First-principles data

Task: estimate the LDA (VWN) result for hexagonal AlRu (P63/mmc, No. 194) (using the AlCu cell parameters).
Answer: density of states within about 0.2 eV of the Fermi level 0.749 states/eV per atom and mean Fermi velocity 4.506 10⁵ m/s

Task: estimate the r²SCAN result for YCu (Pm-3m).
Answer: density of states within about 0.2 eV of the Fermi level 0.555 states/eV per atom and mean Fermi velocity 6.254 10⁵ m/s

Task: estimate the PBEsol result for orthorhombic WMoNSi (Pmm2, No. 25).
Answer: density of states within about 0.2 eV of the Fermi level 0.420 states/eV per atom, mean Fermi velocity 3.738 10⁵ m/s, shear modulus (Hill average) 99.47 GPa, Young's modulus (Hill average) 265.8 GPa, Drude plasma energy (mean over directions) 4.088 eV and resistivity times mean free path, ρλ (mean over directions) 14.31 10⁻¹⁶ Ω m²

Q: What does r²SCAN give for NiAg3 (P-6m2)?
A: The density of states within about 0.2 eV of the Fermi level is 0.509 states/eV per atom, the mean Fermi velocity is 6.201 10⁵ m/s, the spin polarisation near the Fermi level is -40.65 %, the Drude plasma energy (mean over directions) is 6.894 eV, the Drude plasma energy (in the basal plane) is 7.143 eV and the Drude plasma energy (along c) is 6.367 eV.

Q: What does WC give for hexagonal AuBaAs (P-6m2, No. 187)?
A: The density of states within about 0.2 eV of the Fermi level is 0.237 states/eV per atom and the mean Fermi velocity is 2.638 10⁵ m/s.

Q: What does PBE give for CrB-type scandium monosilicide?
A: The density of states within about 0.2 eV of the Fermi level is 0.532 states/eV per atom and the mean Fermi velocity is 4.220 10⁵ m/s.

Task: estimate the LDA result for CsCl-type ScAg.
Answer: density of states within about 0.2 eV of the Fermi level 0.867 states/eV per atom, mean Fermi velocity 4.257 10⁵ m/s, elastic constant C11 128.6 GPa, elastic constant C12 89.77 GPa and elastic constant C44 50.68 GPa

Task: estimate the PBE result for TiVC2 (P-4m2) (on the lattice of TiSiC2).
Answer: density of states within about 0.2 eV of the Fermi level 0.467 states/eV per atom and mean Fermi velocity 3.906 10⁵ m/s

Task: estimate the revPBE+D3(BJ) result for LaAlGe (I41md) (+2.4% biaxial strain in the (001) plane).
Answer: density of states within about 0.2 eV of the Fermi level 0.235 states/eV per atom, energy relative to the unstrained cell 11.15 meV/atom and mean in-plane stress, positive in tension 3.030 GPa

Task: estimate the BLYP result for LaRh2B2C (I4/mmm).
Answer: density of states within about 0.2 eV of the Fermi level 0.366 states/eV per atom

Q: What does PBE give for Cr3Si-type Mo3Al (using the Mo3Ga cell parameters)?
A: The density of states within about 0.2 eV of the Fermi level is 0.420 states/eV per atom.

Task: estimate the PBE result for hexagonal ordered W0.5Mo0.5N (P-6m2, No. 187) (using the TiMoN2 cell parameters).
Answer: density of states within about 0.2 eV of the Fermi level 0.503 states/eV per atom and mean Fermi velocity 6.337 10⁵ m/s

Task: estimate the rev-vdW-DF2 result for Li2PdSb (F-43m) (on the lattice of Li2PdAl).
Answer: density of states within about 0.2 eV of the Fermi level 0.278 states/eV per atom and mean Fermi velocity 8.647 10⁵ m/s

Q: What does PBEsol give for NbGa3 (I4/mmm) (+0.75% biaxial strain in the (001) plane)?
A: The density of states within about 0.2 eV of the Fermi level is 0.161 states/eV per atom, the mean Fermi velocity is 3.425 10⁵ m/s, the Drude plasma energy (mean over directions) is 2.308 eV, the Drude plasma energy (in the basal plane) is 2.272 eV, the Drude plasma energy (along c) is 2.378 eV and the resistivity times mean free path, ρλ (mean over directions) is 44.98 10⁻¹⁶ Ω m².

Q: What does PBE give for rhombohedral W3Nb2 (R-3m, No. 166)?
A: The density of states within about 0.2 eV of the Fermi level is 0.467 states/eV per atom.

Q: What does PBE give for V3Ge (Pm-3n) (on the lattice of V3Sn)?
A: The density of states within about 0.2 eV of the Fermi level is 1.523 states/eV per atom.